{"formula": "hydroxylated anatase TiO2(001), with 4.7 terminal OH per nm²", "case": "N atom (in C4H13N2Si; bonded to 2 C and Si; accepting an H bond from O) of the adsorbed product of the step O-H* + SiH(NMe2)3 → O-SiH(NMe2)2* + HNMe2, coverage 0.78 per nm²", "xc": "PBEsol ΔSCF on r2SCAN+rVV10 geometries", "remark": "its lab check passed, but had no case like this; the real surface's full reconstruction is left out; the product may have lower forms", "core-level N 1s binding energy (from the vacuum level of the adsorbate-free surface, calibrated to one measured line) [eV]": 404.50}
{"formula": "reaction of H3O⁺(aq) with the low-k SiOCH model cluster Si(CH3)(OH)2-OH that hydrolyzes the Si–O bond", "case": "3 additional explicit water molecules, 1 M etchant, associative mechanism", "xc": "DLPNO-CCSD(T)/CBS//B3LYP-D4 plus ωB97M-V/SMD solvation", "remark": "this method missed its lab check; probably too high, as the hydronium must stay beside the bond", "Gibbs energy of the reactant complex relative to the separated reactants (25 °C) [kJ/mol]": 26.5, "Gibbs energy of the intermediate relative to the separated reactants (adduct, 25 °C) [kJ/mol]": 81.3, "Gibbs energy of the product complex relative to the separated reactants (25 °C) [kJ/mol]": 30.4}